Compound; Case; Method; Remark; Oxygen-17 quadrupolar coupling C_Q [MHz]; ηQ
a-InGaZnO4 model prepared by cooling at 3 K/ps; "O atom (bonded to 2 Ga and 1 Zn; 3.02 Å from the defect) at an O vacancy holding one H (charge -1; as H on metal; the missing O was bonded to 1 Ga and 3 Zn; nearest metals Zn at 2.0 Å, Ga at 2.0 Å, In at 2.1 Å, Zn at 2.8 Å and Ga at 2.9 Å)"; r2SCAN meta-GGA; "such values missed their lab check; a learned potential made the glass; metals trap two of the electrons, and in HSE06 such forms are almost never as stable as charge +1"; 4.77; 0.09
amorphous indium gallium zinc oxide with an atomic ratio of In:Ga:Zn = 2:3:1; "O atom (neighbours Ga at 1.81 Å (which has 4 O), Ga at 1.83 Å (4 O), In at 2.41 Å (5 O); 3.91 Å from the defect) at an O vacancy holding two H (charge 0; as two H on metals; the missing O was bonded to 2 In, 1 Ga and 1 Zn; nearest metals In at 1.8 Å, Ga at 2.1 Å, Zn at 2.4 Å, In at 2.4 Å and In at 3.4 Å)"; LAK on r2SCAN geometries; "such values missed their lab check; a learned potential made the glass"; 4.43; 0.65